Compound & Space group & Case & Method & Remark & Result \\
\hline
rhombohedral LaAlO3 & R-3c & Al vacancy & HSE & the host may rearrange around v_Al(+2); the host may rearrange around v_Al(+1); a lower state of v_Al(+2) may be missing & transition level above valence band (+2/+1) 0.59 eV; transition level below conduction band (+2/+1) 4.87 eV \\
Cd5OS4 & I-4m2 & Li on Cd's site, site 4e at 0 0 0.22 & HSE & further charges may be stable & transition level above valence band (0/-1) 0.53 eV; transition level below conduction band (0/-1) 1.21 eV \\
La₃SbO₃ & C2/m & oxygen antisite on the antimony site & DD-RSH-CAM & - & transition level above valence band (+1/0) 0.43 eV; transition level below conduction band (+1/0) 0.98 eV \\
AgIn₂AsS₂ & I4̄m2 & sulfur vacancy & DD-RSH-CAM & - & transition level above valence band (+2/0) 0.46 eV; transition level below conduction band (+2/0) 0.53 eV \\
amorphous Ti₃₃.₃₃O₆₆.₆₇ & - & substitutional nickel on the titanium site, mean of the individual site values & HSE & this method failed its lab check; a learned potential made the glass; the carrier often lies away from the defect & transition level above valence band (-2/-3) 3.63 eV; transition level below conduction band (-2/-3) 0.61 eV \\
monoclinic HfO2 & P21/c & Nb on Hf's site next to interstitial O & PBE0 & Nb_Hf–O_i(+1) is lower with its parts further apart & transition level above valence band (+1/-1) 2.47 eV \\
Ca₂HfZrO₆ & P2₁/c & substitutional niobium on the hafnium site & r²SCAN with HSE06 band edges & further charges may be stable & transition level above valence band (+1/0) 4.57 eV; transition level below conduction band (+1/0) 1.28 eV; transition level above valence band (0/-1) 4.92 eV; transition level below conduction band (0/-1) 0.94 eV; transition level above valence band (-1/-2) 5.45 eV; transition level below conduction band (-1/-2) 0.40 eV \\
Bi₂Si₃O₉ & P6₃/m & substitutional carbon on the oxygen site, Wyckoff 12i, at 0.08 0.66 0.61 in direct coordinates & r²SCAN with HSE06 band edges & - & transition level above valence band (+1/-1) 2.43 eV; transition level below conduction band (+1/-1) 2.65 eV \\
cubic In₂O₃ & - & chromium interstitial defect & DD-RSH-CAM & - & transition level above valence band (+4/+3) 0.17 eV; transition level below conduction band (+4/+3) 3.51 eV \\
β-ZrNBr & - & substitutional aluminum on the zirconium site & r²SCAN+rVV10 with HSE06 band edges & further charges may be stable & transition level above valence band (+2/-1) 0.34 eV; transition level below conduction band (+2/-1) 2.03 eV \\
GeAsSe & C2/m & substitutional chlorine on the selenium site & DD-RSH-CAM & further charges may be stable & transition level above valence band (+1/-1) 0.76 eV; transition level below conduction band (+1/-1) 0.39 eV \\
Lu₆WO₁₂ & R3̄ & lutetium self-interstitial & DD-RSH-CAM & further charges may be stable & transition level above valence band (+2/+1) 3.93 eV; transition level below conduction band (+2/+1) 1.64 eV \\
2H-MoS₂ & P6₃/mmc & substitutional lithium on the molybdenum site & HSE & further charges may be stable & transition level above valence band (0/-1) 0.13 eV; transition level below conduction band (0/-1) 1.20 eV; transition level above valence band (-1/-2) 0.90 eV; transition level below conduction band (-1/-2) 0.43 eV \\
marcasite-type FeSe₂ & - & hydrogen interstitial defect & HSE & - & transition level above valence band (+1/-1) 1.08 eV; transition level below conduction band (+1/-1) 0.51 eV \\
RhPSe & P213 & P vacancy & DD-RSH-CAM & - & transition level above valence band (+1/0) 0.63 eV; transition level below conduction band (+1/0) 1.03 eV \\
chalcopyrite CdSiSb₂ & - & cadmium antisite on the antimony site & HSE & - & transition level above valence band (+1/0) 0.42 eV; transition level below conduction band (+1/0) 0.52 eV; transition level above valence band (0/-1) 0.51 eV; transition level below conduction band (0/-1) 0.43 eV \\
Cd₂AsCl₂ & P2₁/c & chlorine vacancy, on the 4e position, fractional coordinates 0.42, 0.2, 0.92 & HSE & - & transition level above valence band (+1/-1) 1.14 eV; transition level below conduction band (+1/-1) 0.77 eV \\
scheelite-type SrZnF₄ & - & substitutional oxygen on the fluorine site & r²SCAN with HSE06 band edges & - & transition level above valence band (+2/+1) 1.23 eV \\
zinc-blende InP & F4̄3m & chromium interstitial defect & DD-RSH-CAM & further charges may be stable & transition level above valence band (+2/+1) 0.35 eV; transition level below conduction band (+2/+1) 1.11 eV \\
diamond-cubic Ge & Fd3̄m & substitutional ruthenium impurity & DD-RSH-CAM & further charges may be stable & transition level above valence band (0/-1) 0.55 eV; transition level below conduction band (0/-1) 0.14 eV \\
Cu2MgSnSe4 & I-4 & Cu on Mg's site & HSE & - & transition level above valence band (0/-1) 0.25 eV; transition level below conduction band (0/-1) 0.72 eV \\
zinc-blende GeSi & F-43m & Er on Si's site & DD-RSH-CAM & 4f levels left out & transition level above valence band (+1/0) 0.16 eV; transition level below conduction band (+1/0) 0.85 eV; transition level above valence band (0/-1) 0.34 eV; transition level below conduction band (0/-1) 0.66 eV \\
WMoS₄ & Cmm2 & substitutional fluorine on the sulfur site, on the 4e position, fractional coordinates 0, 0.12, 0.33 & HSE & - & transition level above valence band (0/-1) 1.27 eV; transition level below conduction band (0/-1) 0.26 eV \\
Ag₂MgSiS₄ & I4̄ & magnesium vacancy & r²SCAN with HSE06 band edges & further charges may be stable & transition level above valence band (+2/0) 0.18 eV \\